First-principles data

compound & space group & case & theory & remark & result \\
\hline
MnPd2O6 & P-31m & - & SCAN & - & largest local magnetic moment (spin contribution) 2.739 μ_B \\
Ni$_9$CeSi$_2$ & I4$_1$/amd & neutral Ni-on-Si antisite defect (NiSi), 24-atom supercell, referenced to the pure elements & r2SCAN+rVV10 & doubtful: it includes the strain energy of another functional's geometry & formation energy 2.5 eV \\